Computed values

Q: What does RPBE//rev-vdW-DF2 give for CH₂CH₂I on the (110) surface of molybdenum precovered with 5.3 iodine atoms per nm² (1.12 nm² cell) (remark: the same calculation in rev-vdW-DF2 missed its lab check on clean surfaces; the layer rearranges into a higher form than its reference, and a lower one may exist; an adsorbed state may be short-lived)?
A: The adsorption energy relative to that on the clean surface (positive = destabilized) is 1.00 eV.